{"formula": "A15 Ta3Au", "sg": "Pm-3n", "case": "+3% biaxial strain in the (110) plane, other dimensions held", "xc": "PBEsol", "electronic density of states near the Fermi level (within about 0.2 eV) [states/eV per atom]": 1.431, "average in-plane normal stress (+ tensile, − compressive) [GPa]": 12.49}
{"formula": "SiSn", "sg": "R-3m, #166", "xc": "PBE", "electronic density of states near the Fermi level (within about 0.2 eV) [states/eV per atom]": 0.224}
{"formula": "Zr6Al2CO", "sg": "C2/m, #12", "xc": "PBE", "electronic density of states near the Fermi level (within about 0.2 eV) [states/eV per atom]": 0.631}
{"formula": "NbWS3Se", "sg": "P3m1, #156", "case": "uniaxial [11-20] strain of +1%", "xc": "PBE", "electronic density of states near the Fermi level (within about 0.2 eV) [states/eV per atom]": 0.445}
{"formula": "MgCuO2", "sg": "Cmme, #67", "xc": "r2SCAN", "electronic density of states near the Fermi level (within about 0.2 eV) [states/eV per atom]": 0.259, "E − E(P21/m) [meV/atom]": -58.53}
{"formula": "BaLaFe2O6", "sg": "R32, #155", "xc": "PBE", "electronic density of states near the Fermi level (within about 0.2 eV) [states/eV per atom]": 0.324, "near-EF spin polarization [%]": -39.91, "largest local spin magnetic moment μ_spin [μB]": 2.869}
{"formula": "Zr2Ti2CoPt", "sg": "C2/m, #12", "case": "biaxial ε∥ = -2%, (100) plane", "xc": "PBEsol", "electronic density of states near the Fermi level (within about 0.2 eV) [states/eV per atom]": 0.992, "E_strained − E_unstrained [meV/atom]": 9.992, "average in-plane normal stress (+ tensile, − compressive) [GPa]": -4.713}
{"formula": "TiC", "sg": "Fm-3m", "case": "on the lattice of HfC", "xc": "PBE", "electronic density of states near the Fermi level (within about 0.2 eV) [states/eV per atom]": 0.177, "⟨vF⟩ [10⁵ m/s]": 5.317}
{"formula": "W2GeSi3", "sg": "Cm, #8", "case": "uniaxial [001] strain of -1%", "xc": "r2SCAN", "remark": "doubtful: the average over energy may be far from the value at the Fermi level itself, and can even change the other way", "electronic density of states near the Fermi level (within about 0.2 eV) [states/eV per atom]": 0.084}
{"formula": "La6AgIn", "sg": "P-6m2, #187", "case": "at the lattice parameters of Eu6AgIn", "xc": "r2SCAN", "electronic density of states near the Fermi level (within about 0.2 eV) [states/eV per atom]": 1.314}
{"formula": "Ir2GaSb", "sg": "P-6m2", "case": "+4.5% shear strain between [11-20] and [1-100]", "xc": "SCAN", "electronic density of states near the Fermi level (within about 0.2 eV) [states/eV per atom]": 0.377, "⟨vF⟩ [10⁵ m/s]": 7.734}
{"formula": "BaCuRuAs2", "sg": "I-4m2", "case": "+1% biaxial strain in the (001) plane", "xc": "PBE", "electronic density of states near the Fermi level (within about 0.2 eV) [states/eV per atom]": 0.730, "E_strained − E_unstrained [meV/atom]": 1.097, "average in-plane normal stress (+ tensile, − compressive) [GPa]": 0.878}
{"formula": "Mo4Ag", "sg": "Fmmm, #69", "case": "uniaxially strained by +3% along [010], zero transverse strain", "xc": "PBE", "electronic density of states near the Fermi level (within about 0.2 eV) [states/eV per atom]": 0.691, "E_strained − E_unstrained [meV/atom]": 12.52, "applied uniaxial stress (σ > 0 for tension) [GPa]": 8.411}
{"formula": "Fe3Co3Si2", "sg": "R3m, #160", "xc": "WC", "remark": "doubtful", "electronic density of states near the Fermi level (within about 0.2 eV) [states/eV per atom]": 0.470, "near-EF spin polarization [%]": -6.87}
{"formula": "NbSn", "sg": "P6_3mc, #186", "xc": "PBEsol", "electronic density of states near the Fermi level (within about 0.2 eV) [states/eV per atom]": 1.374}
{"formula": "PtNi3Si4", "sg": "Cmmm", "case": "on the lattice of PtNi3Al4", "xc": "PBE", "electronic density of states near the Fermi level (within about 0.2 eV) [states/eV per atom]": 0.365}